Calculated properties

| crystal | symmetry | method | result |
|---|---|---|---|
| Rh2PdSb | I4/mmm | r²SCAN | real part of the dielectric function at 633 nm -7.1; imaginary dielectric function ε_2(633 nm) 21 |
| BiAlO₃ | No. 14 | HSE | computed direct gap E_g^dir 4.43 eV; computed SOC-corrected band gap 3.90 eV; computed E_g^dir (with SOC) 4.18 eV |
| La₆TcO₁₂ | No. 148 | r²SCAN | m_n* parallel to the (001) plane 17 m_0; electron effective mass along [001] 9.6 m_0 |
| La3Pt8Cu | R3m | r²SCAN | mean Bader charge on lanthanum atoms 1.62 e; mean Bader charge on platinum atoms -0.62 e; mean Bader charge on copper atoms 0.11 e |
| CsSbO(OH)₄ | No. 2 | r²SCAN | elastic stiffness constant C45 0.8 GPa; elastic stiffness constant C46 -1.0 GPa; elastic stiffness constant C56 2.1 GPa |
| Mg₁₄VSn | No. 38 | r²SCAN | magnetization M 0.0 Bohr magnetons per atom |
| GdInO3 | Pnma | r²SCAN | magnetization M 0.0 Bohr magnetons per atom |
| PrWN3 | R3c | r²SCAN | distance between the nearest tungsten and nitrogen atoms 1.88 Å; distance between the nearest praseodymium and nitrogen atoms 2.53 Å |